Simulation summary

[r²SCAN+rVV10] BPSG with an atomic ratio B:P:Si = 3:2:14 (modeled as Si28B6P4O75), reaction B-O + H2S → B-SH + H-O of one molecule with one B-O bond, one low-TS site: 1.37 Å B–O bond, target B with 3 O nearest neighbours, departing O with 1 B and 1 Si nearest neighbours at an angle of 118° to the bond, after reaction (product) (remark: the glass is a bond-switching model; the attacked bond doesn't fully break): Bader charge on the attacked B atom = 2.24 e, QTAIM charge of the leaving O atom = -1.50 e, Bader charge on the S atom of the molecule = -0.56 e, net Bader charge on the transferring H = 0.68 e